Computed values

Compound	Space group	Case	Method	Remark	Substitution energy [eV]
SrLaAsSe	R3m	Bi-on-Se substitution, 1 in 7	PET-OMat-S (machine-learned potential)	-	3.17
Ti2SnS6	P-31m	Bi-on-Ti substitution, 1 in 6	r²SCAN+D3(BJ)	-	4.34
BeGePAs	Cc	Si-on-P substitution, 1 in 8	rev-vdW-DF2	doubtful: it includes the strain energy of another functional's geometry	1.51
Y4C5	Pbam	Si-on-C substitution (site 3 of 3), 1 in 20	HSE06	-	1.68